DFT results

1. clean molybdenum (110) surface, ordered monolayer of the phosphonic acid C6H7O3P (R-PO(OH)2 → RPO3* + H2, R = phenyl), packing density 4.09 molecules/nm², 2 per supercell: optB88-vdW on rev-vdW-DF2 geometries (remark: not checked against measurements) ΔE_rxn per molecule (vs uncoated surface + gas, negative if favourable) -3.86 eV
2. hydroxylated m-ZrO2(-111), bridging OH coverage 4.5 nm⁻², HfCl4 adsorbed on a full inhibitor layer of ethanol (bound by EtOH + OH* → C2H5O* + H2O; 4.5 per nm²), lateral cell area 1.33 nm², under 10 Pa of gas: transition-state theory on rev-vdW-DF2//r²SCAN+rVV10 (remark: not checked against measurements; with estimated vibrations) log10 θeq of the intact molecule at 250 °C, neglecting reactions -10.1
3. amorphous InGaZnO4 of low density (4.75 g/cm³), Zn atom (bonded to 4 O at 1.92 to 2.05 Å), defect-free, quenched sample 2: HSE06 on r²SCAN geometries (remark: such values missed their lab check; a learned potential made the glass) ⁶⁷Zn quadrupole coupling constant (C_Q) 19.3 MHz
4. Hf0.5Zr0.5O2:(Al,F) in the polar Pca2₁ phase, 3.12% cation-site Al and 1.56% anion-site F, fully relaxed Zr16Hf15AlO63F supercell, one special quasi-random structure: GGA-PBEsol (remark: not checked against measurements) VRH bulk modulus 206 GPa, GH 104 GPa
5. interstitial O2 in amorphous In-Zn-O (In:Zn = 2:1), next to a void, where at charge 0 it settles as molecular O2 in the triplet state, both O atoms lacking bonds to metal cations: HSE06 (relaxed in HSE06) (remark: a learned potential made the glass; not checked against measurements, and a related check on crystals missed; one site in one model) effective correlation energy U_eff 0.59 eV
6. α-cristobalite SiO2(101) with 4.9 single silanols per nm², reaction O-TaCl4* + NH3 → O-TaCl3(NH2)* + HCl (co-reactant's ligand exchange; following O-H* + TaCl5 → O-TaCl4* + HCl; the grafted Ta is bonded to one O and one OH of the surface), 1.63 nm² cell: r²SCAN+rVV10 lower bound on the TS imaginary frequency 36 cm-1
7. rhombohedral BaTiO3, Al substitutional on Ti: r²SCAN closest aluminum–oxygen distance, charge state +1 1.81 Å, magnitude of the Al displacement from its lattice site for defect charge +1 0.23 Å, closest aluminum–oxygen distance, charge state 0 1.87 Å, magnitude of the Al displacement from its lattice site for defect charge 0 0.19 Å
8. Mg–Ti pair (neutral atoms, isolated), lowest state found, V(r)/(Z_1Z_2e²/4πε_0r): scalar-relativistic r²SCAN (remark: not checked against measurements; r2SCAN's free Ti atom has a configuration that isn't the lowest in CCSD(T)) interatomic screening function at 0.8 Å separation 0.0310, interatomic screening function at 0.9 Å separation 0.0240, interatomic screening function at 1 Å separation 0.0178, interatomic screening function at 1.1 Å separation 0.0129, interatomic screening function at 1.2 Å separation 0.00928, interatomic screening function at 1.3 Å separation 0.00680
9. clean TiN(100), surface Ti atom (bonded to 5 N, and to C of the adsorbate; level with the adsorbate-free surface's top heavy atom) beside intact adsorbed hexafluoroacetylacetone (enol), at a coverage of 0.86/nm²: PBEsol ΔSCF on r²SCAN+rVV10 geometries (remark: its lab check passed, but had no case like this; at best metastable, as a reacted form is lower) Ti 2p3/2 binding energy shift relative to the substrate peak 0.13 eV
10. AlAs (aluminum arsenide), Te substitutional on As: r²SCAN Bader charge on Te for defect charge state q = +1 -1.49 e
11. pristine Cu(111) surface, reaction F* + H* → HF (ligand's removal by adsorbed hydrogen; following HF → F* + H*), in-plane supercell area 0.88 nm²: transition-state theory on r²SCAN+rVV10 (remark: not checked against measurements) log10[k(100 °C)/s⁻¹] -2.9, log10[k(200 °C)/s⁻¹] 0.7, log10[k(300 °C)/s⁻¹] 3.1, log10[k(400 °C)/s⁻¹] 4.8
12. a-InGaZnO (In:Ga:Zn = 1:3:6), Ga atom (with a share of the trapped electrons; neighbours O at 1.86, 1.89 and 1.91 Å; nearest metal Ga at 2.50 Å; 1.34 Å from the defect) at an O vacancy (charge 0; the missing O was bonded to 2 Ga and 1 Zn; nearest metals Ga at 1.3 Å, Ga at 1.7 Å, Zn at 2.3 Å, Ga at 3.1 Å and Zn at 3.1 Å): LAK on r²SCAN geometries (remark: such values missed their lab check; a learned potential made the glass) gallium-71 quadrupolar coupling C_Q 19.3 MHz, asymmetry ηQ of the quadrupole coupling tensor 0.62
13. GeS2 glass, one H2 molecule: r²SCAN on r²SCAN+rVV10 geometries (remark: not checked against measurements; a learned potential made the glass) dissolution energy at the most favourable site (referenced to the free gas, negative for binding, 5-cell median) -0.02 eV
14. H3O⁺-mediated Si–O bond hydrolysis in Si(OH)2F–OSiH3 (SiO2 cluster model) in aqueous solution, 2 additional explicit water molecules, 1 M etchant, associative mechanism: r²SCAN-D4/SMD//B3LYP-D4 (remark: this method missed its lab check; the change with temperature is unreliable; probably too high, as the hydronium must stay beside the bond) log₁₀(k_TST/s⁻¹) per bond (80 °C, [etchant] = 1 M) -0.1, log₁₀(k_TST/s⁻¹) per bond (160 °C, [etchant] = 1 M) 0.7
15. gaseous GaMeI, name: iodo(methyl)gallium: binary-encounter-Bethe (BEB) theory on Hartree-Fock orbitals with an ωB97M-V threshold (remark: not checked against measurements) total electron ionization cross section at 50 eV 11.5 Å², total electron ionization cross section at 70 eV 11.5 Å², total electron ionization cross section at 100 eV 10.7 Å², total electron ionization cross section at 200 eV 8.15 Å², total electron ionization cross section at 500 eV 4.75 Å², total electron ionization cross section at 1000 eV 2.92 Å²
16. (31-41) TB in hcp-Ti: r²SCAN (remark: this method missed its lab check; may depend on the cell's size) γGB 0.569 J m⁻², interface excess volume per area 0.10 Å
17. adsorbed CH3OH on Rh(111): detailed balance with unit sticking on optB88-vdW//rev-vdW-DF2 (remark: the same calculation in rev-vdW-DF2 missed its lab check on binding energies) log10(kd/s⁻¹) for desorption at 200 °C 9.2, log10(kd/s⁻¹) for desorption at 300 °C 10.3, log10(kd/s⁻¹) for desorption at 400 °C 11.1
18. Se–I pair (neutral atoms, isolated), lowest-energy spin-unrestricted solution found: scalar-relativistic r²SCAN excess of α over β electrons at an interatomic distance of 2.2 Å 1, excess of α over β electrons at an interatomic distance of 2.4 Å 1
19. Zr2Al2O7 glass, reaction Zr-O + HF → Zr-F + H-O of one molecule with one Zr-O bond, one bond selected for low product energy, r = 2.22 Å, CN(attacked Zr) = 7 O, CN(leaving O) = 3 Zr, angles to the bond at the leaving atom 87° and 104°: r²SCAN+rVV10 (remark: this method missed its lab check on reaction energies; a learned potential made the glass; other bonds change too; the search is unsure in glasses with a metal; the molecule splits at another bond first) ΔE_rxn (vs. free molecule + empty glass, negative = favourable) -1.55 eV
20. bare W(110), MoO2Cl2 adsorbed on a full inhibitor layer of bis(dimethylamino)dimethylsilane (bound by SiMe2(NMe2)2 → SiC4H12N* + C2H6N*; 1.3 per nm²), less one molecule per cell,, 1.48 nm² cell: transition-state theory on r²SCAN+rVV10 (remark: not checked against measurements; with estimated vibrations) Arrhenius desorption activation energy of the intact molecule at 400 °C 4.41 eV, log10 of the prefactor of molecular desorption in s⁻¹ at 400 °C 18.0, lg(k_des/s⁻¹), molecular desorption, T = 250 °C -24.6, lg(k_des/s⁻¹), molecular desorption, T = 400 °C -15.0, lg(k_des/s⁻¹), molecular desorption, T = 550 °C -9.0
21. SiHMe3 adsorbed on a free monolayer of MoS2, coverage 0.72 per nm², intact: RPBE-D3//r²SCAN+rVV10 (remark: not checked against measurements) adsorption energy E_ads (negative = exothermic) -0.41 eV
22. reaction CpH* → (Cp)* + H* on Al/Ni-terminated NiAl(110) precovered with 6.4 Al(CH3) per nm², slab cell with a surface area of 0.94 nm²: rev-vdW-DF2 (remark: not checked against measurements) surface reaction energy ΔE, each adsorbate in its own cell 1.28 eV
23. the reaction SiCl2* → SiCl* + Cl* on Si/Ti-terminated C54-TiSi2(131) (axes a < b < c): harmonic transition-state theory on optB88-vdW//rev-vdW-DF2 (remark: the same calculation in rev-vdW-DF2 missed its lab check on barriers) log10(kf/s⁻¹) at 200 °C 12.3, log10(kf/s⁻¹) at 300 °C 12.3, log10(kf/s⁻¹) at 400 °C 12.4, log10 of the reverse rate coefficient in s⁻¹ per surface site at 300 °C, for unit coverages of the reacting species 9.3, reactive sticking coefficient at 300 °C (log10) 0.0
24. excess Co atom in non-crystalline HfSiO4, q = +2, cell-to-cell mean: r²SCAN (remark: a learned potential made the glass) Q_Bader(Co) at the initial minimum of the migration path 1.40 e, N↑ − N↓ in the initial state of migration 3 Bohr magnetons, Co nearest-neighbor distance before migration 1.98 Å, strain energy of the glass in the initial state of migration 2.31 eV